DFT results

Sr2HfAlO6 (space group Fm-3m)
functional: DFT-PBEsol
formation energy from the elements: -3.05 eV atom⁻¹